Calculated properties

Compound  Case  Theory  VBM depth below vacuum [eV]
In2Te3  sheet  TASK  5.4